{"formula": "Mg2CuAl", "sg": "P4mm", "case": "Ca substituting for Mg (next to 1 Al, 4 Cu and 8 Mg), 1 in 16", "xc": "r²SCAN", "density of states within about 0.4 eV of the Fermi level [states/eV per atom]": 0.325}
{"formula": "inverse Heusler Mn2CoGa", "sg": "F-43m", "case": "aluminum incorporated on the cobalt sublattice, 1 in 8", "xc": "r²SCAN", "density of states within about 0.4 eV of the Fermi level [states/eV per atom]": 0.401, "spin polarisation near the Fermi level [%]": -9.19, "net spin moment of the cell [μB]": 67.72, "largest spin moment on one atom [μB]": 3.834}
{"formula": "tetragonal MgZr3Co2", "sg": "P4/mmm", "case": "(110) surface, 6.5 Å film", "xc": "r²SCAN", "remark": "doubtful: it includes the strain energy of another functional's geometry", "surface energy [J/m2]": 1.51}
{"formula": "rhombohedral perovskite KNbO3", "case": "germanium incorporated on the niobium sublattice, 1 in 7", "xc": "r²SCANh", "calculated widest gap near the Fermi level [eV]": 2.983, "calculated gap between filled and empty levels [eV]": 0.000}
{"formula": "hexagonal PdAu3Cu2In3", "sg": "P-62m", "case": "(10-10) surface, 13.2 Å film", "xc": "r²SCAN", "work function [eV]": 4.75}
{"formula": "tetragonal NiSe", "sg": "P4_2/mnm", "case": "(001) surface, 10.7 Å film", "xc": "PBEsol", "calculated band gap [eV]": 0.00}
{"formula": "orthorhombic Ni2AsPO8", "sg": "Imm2", "xc": "r²SCAN", "volume [Å³/atom]": 8.8}
{"formula": "tetragonal MgZrRh", "sg": "P4/nmm", "case": "(100) surface, 16.2 Å film", "xc": "r²SCAN", "density of states within about 0.2 eV of the Fermi level [states/eV per atom]": 0.606}
{"formula": "Co2AlGa3", "sg": "Pn-3m", "xc": "r²SCAN", "density of states within about 0.4 eV of the Fermi level [states/eV per atom]": 0.597, "energy of mixing from CoAl2 and CoGa2 in the Fm-3m structure [meV/atom]": -6.295}
{"formula": "rhombohedral SrAu6Ge", "sg": "R-3m", "case": "(11-20) surface, 17.1 Å film", "xc": "HSE06", "calculated band gap [eV]": 0.00}
{"formula": "hexagonal Hf3Ru3Ge2Si", "sg": "P-62m", "xc": "LDA", "density of states within about 0.4 eV of the Fermi level [states/eV per atom]": 0.462}
{"formula": "Sc2HfZn6", "sg": "P6/mmm", "xc": "vdW-DF3-opt2", "density of states within about 0.4 eV of the Fermi level [states/eV per atom]": 0.682}
{"formula": "tetragonal KLaTi2O6", "sg": "P4/mmm", "case": "nitrogen incorporated on the oxygen sublattice (site 2 of 3), 16.7% N", "xc": "WC", "net spin moment of the cell [μB]": 1, "largest spin moment on one atom [μB]": 0.547}
{"formula": "tetragonal Cs2AgAuCl6", "sg": "I4/mmm", "xc": "r²SCAN", "energy of formation [eV/atom]": -1.32}
{"formula": "rhombohedral PtCu3", "sg": "R-3m", "case": "(11-20) surface, 6.6 Å film", "xc": "r²SCAN+D3(BJ)-ATM", "work function [eV]": 4.58}
{"formula": "Cs2OsO2F4", "sg": "C2/m", "case": "(010) surface, 6.3 Å film", "xc": "HSE06", "surface energy [J/m2]": 0.25}
{"formula": "orthorhombic Pd2PtGe2", "sg": "Cmc2_1", "case": "(100) surface, 5.7 Å film", "xc": "HSEsol", "remark": "doubtful", "density of states within about 0.2 eV of the Fermi level [states/eV per atom]": 0.393}
{"formula": "β-Y2Si2O7", "case": "calcium incorporated on the yttrium sublattice, 1 in 6", "xc": "r²SCAN", "calculated widest gap near the Fermi level [eV]": 5.296, "calculated gap between filled and empty levels [eV]": 0.055}
{"formula": "orthorhombic Ta2Ti3WRu6", "sg": "Immm", "xc": "r²SCAN+rVV10+SOC", "remark": "doubtful: it includes the strain energy of another functional's geometry", "energy of formation [eV/atom]": -0.50}
{"formula": "orthorhombic ZrNb2C3", "sg": "Immm", "case": "(010) surface, 9.0 Å film", "xc": "HSE12s+SOC", "density of states within about 0.2 eV of the Fermi level [states/eV per atom]": 0.205}
{"formula": "tetragonal Mn4VFeGe2N2", "sg": "I422", "xc": "r²SCAN", "remark": "doubtful", "net moment [μB/atom]": 1.30}
{"formula": "Hf5TaFe4", "sg": "P4/mmm", "xc": "HSE06", "remark": "doubtful: it includes the strain energy of another functional's geometry", "energy of formation [eV/atom]": 0.13}
{"formula": "orthorhombic Mo5B2P", "sg": "Fmmm", "case": "selenium incorporated on the phosphorus sublattice, 1 in 4", "xc": "r²SCAN", "lattice constant a [Å]": 8.461, "lattice constant b [Å]": 8.464, "lattice constant c [Å]": 11.16, "mean distance from the doped site to its 10 nearest neighbours [Å]": 2.643, "change in volume per atom [%]": 1.031}
{"formula": "tetragonal In2SbSe", "sg": "P4/mmm", "case": "(110) surface, 14.8 Å film", "xc": "HSE06", "remark": "doubtful", "work function [eV]": 4.39}
{"formula": "HfZr2S2Te3Se", "sg": "Cm", "xc": "r²SCAN+D3(BJ)", "energy of formation [eV/atom]": -1.39}
{"formula": "YVN2", "sg": "P63/mmc", "xc": "PBEsol", "lowest optical phonon at the zone centre (negative if imaginary) [cm⁻¹]": 106.4}
{"formula": "trigonal Pt2In3", "sg": "P-3m1", "case": "germanium incorporated on the platinum sublattice, 1 in 12", "xc": "r²SCAN", "remark": "doubtful", "substitution energy [eV]": 2.84}
{"formula": "CaWO4", "sg": "I41/amd", "xc": "HISS", "calculated band gap [eV]": 6.92}
{"formula": "Au2Al", "sg": "Fm-3m", "case": "(110) surface, 12.7 Å film", "xc": "HSE06", "work function [eV]": 4.66}
{"formula": "tetragonal Mg5PtZn4", "sg": "P4/mmm", "case": "aluminum incorporated on the magnesium sublattice (next to 6 Mg and 8 Zn), 1 in 20", "xc": "r²SCAN", "substitution energy [eV]": 0.25}
{"formula": "monoclinic La2Fe2Al2C", "sg": "C2/m", "case": "(010) surface, 4.2 Å film", "xc": "r²SCAN+rVV10", "work function [eV]": 3.40}
{"formula": "orthorhombic VPt2Pd6", "sg": "Fmmm", "case": "cobalt incorporated on the platinum sublattice, 1 in 6", "xc": "r²SCAN", "remark": "doubtful", "substitution energy [eV]": 0.12}